Calculated properties

Q: What does DFT-HSE06 give for the (100) surface plane of tetragonal lanthanum platinum gold silicide LaPtAuSi2 in #129 (10.8 Å film) (remark: doubtful: it includes the strain energy of another functional's geometry)?
A: The surface energy is 1.40 J/m².

Task: estimate the WC result for the (100) surface plane of orthorhombic nickel monosilicide in #59 (8.8 Å film) (remark: doubtful: it includes the strain energy of another functional's geometry).
Answer: surface energy 1.75 J/m²